DFT results

Formula & Space group & Method & Lattice constant a [Å] & Lattice constant c [Å] \\
\hline
HfS$_{2}$Se$_{2}$Ti & #164 & PBE+D3(BJ) & 3.540 & 11.59 \\